Computed values

When NbRuB (Pmma) (r2SCAN structure, axes b < c < a) is calculated with r2SCAN + Boltzmann transport with a constant relaxation time (remark: this method missed its lab check on Hall coefficients for a constant mean free path; a component's sign depends on the scattering that is assumed; so anisotropic that a polycrystal's value can lie far from the mean), the low-field ordinary Hall constant at 295 K for a field applied along the a direction (positive if hole-like) is 1.36 ×10⁻¹⁰ m³/C, the ordinary RH (B ∥ b, B → 0, 295 K) is -9.85 ×10⁻¹⁰ m³/C, the low-field ordinary RH (295 K, H ∥ c) is -2.32 ×10⁻¹⁰ m³/C and the orientationally averaged weak-field ordinary Hall coefficient at 295 K is -3.60 ×10⁻¹⁰ m³/C.

When Heusler GaNbNi₂ (Fm3̄m) (r2SCAN structure) is calculated with PBEsol + Boltzmann transport with a constant relaxation time (remark: the same calculation in r2SCAN missed its lab check on Hall coefficients for a constant mean free path; the lattice has imaginary phonons at 295 K in one or more functionals), the low-field ordinary Hall constant at 295 K (positive if hole-like) is 1.66 ×10⁻¹⁰ m³/C.

When tetragonal Ru₂CsAs₂ (I4/mmm) (r2SCAN structure) is calculated with r2SCAN with spin–orbit coupling + Boltzmann transport with a constant mean free path (remark: the same calculation in r2SCAN missed its lab check; so anisotropic that a polycrystal's value can lie far from the mean), the low-field ordinary Hall constant at 295 K for a field applied along the a direction (positive if hole-like) is 4.59 ×10⁻¹⁰ m³/C, the low-field ordinary RH (295 K, H ∥ c) is 4.92 ×10⁻¹⁰ m³/C and the orientationally averaged weak-field ordinary Hall coefficient at 295 K is 4.70 ×10⁻¹⁰ m³/C.

When Ca3Ir4Ge4 (I-43m) (r2SCAN structure) is calculated with PBEsol + Boltzmann transport with a constant mean free path (remark: the same calculation in r2SCAN missed its lab check), the low-field ordinary Hall constant at 295 K (positive if hole-like) is -2.34 ×10⁻¹⁰ m³/C.

We ran HSE06 + Boltzmann transport with a constant relaxation time on Y3AlC3 (Pmma) (r2SCAN structure, axes b < a < c) (remark: the same calculation in r2SCAN missed its lab check on Hall coefficients for a constant mean free path; without dispersion, so weakly bound layers or chains may lie too far apart; the mean Hall coefficient's sign depends on the scattering that is assumed; so anisotropic that a polycrystal's value can lie far from the mean) and found that its low-field ordinary Hall constant at 295 K for a field applied along the a direction (positive if hole-like) is 0.835 ×10⁻¹⁰ m³/C, its ordinary RH (B ∥ b, B → 0, 295 K) is -3.66 ×10⁻¹⁰ m³/C, its low-field ordinary RH (295 K, H ∥ c) is 0.158 ×10⁻¹⁰ m³/C and its orientationally averaged weak-field ordinary Hall coefficient at 295 K is -0.888 ×10⁻¹⁰ m³/C.

When D024 Pd₃Ti (r2SCAN structure) is calculated with HSE06 + Boltzmann transport with a constant mean free path (remark: the same calculation in r2SCAN missed its lab check), the low-field ordinary Hall constant at 295 K for a field applied along the a direction (positive if hole-like) is 0.474 ×10⁻¹⁰ m³/C, the low-field ordinary RH (295 K, H ∥ c) is 24.4 ×10⁻¹⁰ m³/C and the orientationally averaged weak-field ordinary Hall coefficient at 295 K is 8.44 ×10⁻¹⁰ m³/C.

We ran r2SCAN with spin–orbit coupling + Boltzmann transport with a constant relaxation time on hexagonal PdNiSi (P6̄2m) (r2SCAN structure) (remark: the same calculation in r2SCAN missed its lab check on Hall coefficients for a constant mean free path; the mean Hall coefficient's sign depends on the scattering that is assumed) and found that its low-field ordinary Hall constant at 295 K for a field applied along the a direction (positive if hole-like) is 3.36 ×10⁻¹⁰ m³/C, its low-field ordinary RH (295 K, H ∥ c) is -10.2 ×10⁻¹⁰ m³/C and its orientationally averaged weak-field ordinary Hall coefficient at 295 K is -1.15 ×10⁻¹⁰ m³/C.

We ran PBEsol + Boltzmann transport with a constant relaxation time on ScAu2 (I4/mmm) (r2SCAN structure) (remark: the same calculation in r2SCAN missed its lab check on Hall coefficients for a constant mean free path; the mean Hall coefficient's sign depends on the scattering that is assumed) and found that its low-field ordinary Hall constant at 295 K for a field applied along the a direction (positive if hole-like) is -3.34 ×10⁻¹⁰ m³/C, its low-field ordinary RH (295 K, H ∥ c) is 1.55 ×10⁻¹⁰ m³/C and its orientationally averaged weak-field ordinary Hall coefficient at 295 K is -1.71 ×10⁻¹⁰ m³/C.

When Heusler AlScPd₂ (Fm3̄m) (r2SCAN structure) is calculated with HSE06 + Boltzmann transport with a constant relaxation time (remark: the same calculation in r2SCAN missed its lab check on Hall coefficients for a constant mean free path; the lattice has imaginary phonons at 295 K in one or more functionals), the low-field ordinary Hall constant at 295 K (positive if hole-like) is 0.533 ×10⁻¹⁰ m³/C.

We ran HSE06 + Boltzmann transport with a constant mean free path on hexagonal InPtLu (P6̄2m) (r2SCAN structure) (remark: the same calculation in r2SCAN missed its lab check; so anisotropic that a polycrystal's value can lie far from the mean) and found that its low-field ordinary Hall constant at 295 K for a field applied along the a direction (positive if hole-like) is 1.18 ×10⁻¹⁰ m³/C, its low-field ordinary RH (295 K, H ∥ c) is 4.15 ×10⁻¹⁰ m³/C and its orientationally averaged weak-field ordinary Hall coefficient at 295 K is 2.17 ×10⁻¹⁰ m³/C.

We ran r2SCAN with spin–orbit coupling + Boltzmann transport with a constant relaxation time on Cu3Au-type InZr₃ (r2SCAN structure) (remark: the same calculation in r2SCAN missed its lab check on Hall coefficients for a constant mean free path) and found that its low-field ordinary Hall constant at 295 K (positive if hole-like) is 2.91 ×10⁻¹⁰ m³/C.

We ran HSE06 + Boltzmann transport with a constant relaxation time on tetragonal Ir₅TiMg₂B₂ (P4/mbm) (r2SCAN structure) (remark: the same calculation in r2SCAN missed its lab check on Hall coefficients for a constant mean free path; the mean Hall coefficient's sign depends on the scattering that is assumed; so anisotropic that a polycrystal's value can lie far from the mean) and found that its low-field ordinary Hall constant at 295 K for a field applied along the a direction (positive if hole-like) is 4.57 ×10⁻¹⁰ m³/C, its low-field ordinary RH (295 K, H ∥ c) is -13.1 ×10⁻¹⁰ m³/C and its orientationally averaged weak-field ordinary Hall coefficient at 295 K is -1.32 ×10⁻¹⁰ m³/C.

When TiOsP (P-62m) (r2SCAN structure) is calculated with HSE06 + Boltzmann transport with a constant mean free path (remark: the same calculation in r2SCAN missed its lab check; a component's sign depends on the scattering that is assumed; so anisotropic that a polycrystal's value can lie far from the mean), the low-field ordinary Hall constant at 295 K for a field applied along the a direction (positive if hole-like) is 2.39 ×10⁻¹⁰ m³/C, the low-field ordinary RH (295 K, H ∥ c) is 9.04 ×10⁻¹⁰ m³/C and the orientationally averaged weak-field ordinary Hall coefficient at 295 K is 4.61 ×10⁻¹⁰ m³/C.

We ran r2SCAN with spin–orbit coupling + Boltzmann transport with a constant relaxation time on ScRuGe (P-62m) (r2SCAN structure) (remark: the same calculation in r2SCAN missed its lab check on Hall coefficients for a constant mean free path; the mean Hall coefficient's sign depends on the scattering that is assumed; so anisotropic that a polycrystal's value can lie far from the mean; numerically unsure, as it hardly conducts in one direction) and found that its low-field ordinary Hall constant at 295 K for a field applied along the a direction (positive if hole-like) is 2.18 ×10⁻¹⁰ m³/C, its low-field ordinary RH (295 K, H ∥ c) is 42.6 ×10⁻¹⁰ m³/C and its orientationally averaged weak-field ordinary Hall coefficient at 295 K is 15.7 ×10⁻¹⁰ m³/C.

We ran PBEsol + Boltzmann transport with a constant mean free path on MgZr2 (R-3m) (r2SCAN structure) (remark: the same calculation in r2SCAN missed its lab check; the mean Hall coefficient's sign depends on the scattering that is assumed; so anisotropic that a polycrystal's value can lie far from the mean) and found that its low-field ordinary Hall constant at 295 K for a field applied along the a direction (positive if hole-like) is 3.43 ×10⁻¹⁰ m³/C, its low-field ordinary RH (295 K, H ∥ c) is -3.50 ×10⁻¹⁰ m³/C and its orientationally averaged weak-field ordinary Hall coefficient at 295 K is 1.12 ×10⁻¹⁰ m³/C.

When tetragonal CdPt₅As (P4/mmm) (r2SCAN structure) is calculated with HSE06 + Boltzmann transport with a constant relaxation time (remark: the same calculation in r2SCAN missed its lab check on Hall coefficients for a constant mean free path), the low-field ordinary Hall constant at 295 K for a field applied along the a direction (positive if hole-like) is 2.29 ×10⁻¹⁰ m³/C, the low-field ordinary RH (295 K, H ∥ c) is 1.39 ×10⁻¹⁰ m³/C and the orientationally averaged weak-field ordinary Hall coefficient at 295 K is 1.99 ×10⁻¹⁰ m³/C.